DFT results

| formula | case | method | remark | infrared intensity (per cell, field normal to the surface) [km/mol] |
|---|---|---|---|---|
| amorphous SiO2 with a surface OH density of 4.1 nm⁻² | band of the umbrella of CH3 bonded to N (one mode per cell) at the reacting site after the step O-H* + (O)2Hf(NEtMe)2* → (O)3Hf(NEtMe)* + HNEtMe (earlier: Hf(NEtMe)4 binds at O-H and loses NEtMe as HNEtMe, then the grafted group loses NEtMe as HNEtMe to another O-H), lateral cell size 1.5 nm² | DFT (PBEsol) | not checked against measurements; one small patch, and a learned potential made the glass; the product may have lower forms | 1.8 |